Calculated properties

HfZrTi2N4 [Cmmm], +3% biaxial strain in the (001) plane / PBEsol / DOS near E_F (about ±0.2 eV): 0.454 states/eV per atom
La2ScAl3O9 [Cmmm] / PBE / ΔH_f: -3.12 eV/atom